Task: estimate the DFT (r2SCAN) result for an O atom (neighbours Zn at 1.96 Å (which has 3 O), Zn at 2.01 Å (4 O), In at 2.21 Å (5 O), In at 2.23 Å (5 O); 3.14 Å from the defect) at an O vacancy with one H 3.5 Å away (charge 0; as H on metal; the missing O was bonded to 1 Ga and 3 Zn; the metals nearest to the vacant site are Zn at 1.6 Å, Zn at 2.0 Å, Zn at 2.0 Å, Zn at 2.2 Å and Zn at 3.2 Å) in amorphous In-Ga-Zn-O (In:Ga:Zn = 2:1:3) (remark: not checked against measurements; a learned potential made the glass; this form is never the stable one in HSE06).
Answer: A_iso(¹⁷O) -44.6 MHz, ¹⁷O hyperfine principal value (smallest in magnitude) -35.3 MHz, principal ¹⁷O hyperfine coupling constant of intermediate magnitude -35.4 MHz and largest-magnitude principal value of the ¹⁷O hyperfine tensor -63.1 MHz

Task: estimate the HSE06 on r2SCAN geometries result for an O atom (neighbours Ga at 1.87 Å (which has 4 O), Ga at 1.92 Å (4 O), In at 2.19 Å (5 O); 2.87 Å from the defect) at an O vacancy (charge +1; the missing O was bonded to 3 Ga; nearest metals Ga at 1.8 Å, Ga at 2.1 Å, Ga at 3.0 Å, Zn at 3.1 Å and Ga at 3.5 Å) in amorphous In-Ga-Zn-O (In:Ga:Zn = 1:4:1) (remark: not checked against measurements; a learned potential made the glass; this form is never the stable one in HSE06).
Answer: A_iso(¹⁷O) -62.0 MHz, ¹⁷O hyperfine principal value (smallest in magnitude) -55.0 MHz, principal ¹⁷O hyperfine coupling constant of intermediate magnitude -55.3 MHz and largest-magnitude principal value of the ¹⁷O hyperfine tensor -75.7 MHz

Q: What does LAK on r2SCAN geometries give for an O atom (neighbours Ga at 1.81 Å (which has 4 O), Zn at 1.93 Å (3 O), Zn at 1.96 Å (4 O); 2.93 Å from the defect) at an O vacancy (charge +1; the missing O was bonded to 1 Ga and 3 Zn; nearest metals Ga at 1.7 Å, Zn at 2.0 Å, Zn at 2.6 Å, Zn at 2.8 Å and Ga at 3.2 Å) in amorphous Ga-Zn oxide (Ga:Zn = 1:5) (remark: not checked against measurements; a learned potential made the glass; this form is never the stable one in HSE06)?
A: The A_iso(¹⁷O) is -24.2 MHz, the ¹⁷O hyperfine principal value (smallest in magnitude) is -16.4 MHz, the principal ¹⁷O hyperfine coupling constant of intermediate magnitude is -16.8 MHz and the largest-magnitude principal value of the ¹⁷O hyperfine tensor is -39.4 MHz.

Task: estimate the LAK on r2SCAN geometries result for an O atom (neighbours Ga at 1.84 Å (which has 4 O), Ga at 1.86 Å (3 O), Zn at 2.00 Å (4 O); 2.42 Å from the defect) at an O vacancy holding one H (charge 0; as H on metal; the missing O was bonded to 2 Ga and 1 Zn; nearest metals Ga at 1.8 Å, Zn at 2.0 Å, Ga at 2.2 Å, Ga at 2.6 Å and Ga at 2.8 Å) in amorphous Ga-Zn oxide (Ga:Zn = 5:1) (remark: not checked against measurements; a learned potential made the glass; it may ionize in a larger cell; this form is never the stable one in HSE06).
Answer: A_iso(¹⁷O) -47.3 MHz, ¹⁷O hyperfine principal value (smallest in magnitude) -38.1 MHz, principal ¹⁷O hyperfine coupling constant of intermediate magnitude -38.3 MHz and largest-magnitude principal value of the ¹⁷O hyperfine tensor -65.4 MHz